1. trigonal Ta₂C (#164), diffusion of interstitial boron, highest TS for 3D diffusion, B coordination: 6 Ta + 1 C, off-lattice host C: DFT (r2SCAN) B vibrational energy ħω (lowest of three modes, frozen host lattice) 82 meV, second-lowest of the three local vibrational mode energies of B (host atoms fixed) 85 meV, highest vibrational mode energy ħω of B (host atoms fixed) 89 meV
2. tetragonal Ti₂CN (#141), diffusion of interstitial boron, highest saddle point for diffusion in the (001) plane, B coordinated by 1 N and 1 C: DFT (r2SCAN) ħω of B (softer of two modes perpendicular to the path, fixed host) 114 meV, higher vibrational energy ħω of B perpendicular to the migration path (host atoms fixed) 143 meV
3. orthorhombic TiSi₂ (#63), diffusion of interstitial boron, B displacing Si from its site, rate-limiting saddle for in-plane diffusion in (010), 3 Si and 3 Ti neighbours, host Si pushed off ideal sites: DFT (r2SCAN) ħω of B (softer of two modes perpendicular to the path, fixed host) 67 meV, higher vibrational energy ħω of B perpendicular to the migration path (host atoms fixed) 105 meV
4. orthorhombic Mo₂C (#60), diffusion of interstitial boron, highest-energy TS for 3D migration, B coordination: 1 C + 2 Mo: DFT (r2SCAN) ħω of B (softer of two modes perpendicular to the path, fixed host) 88 meV, higher vibrational energy ħω of B perpendicular to the migration path (host atoms fixed) 121 meV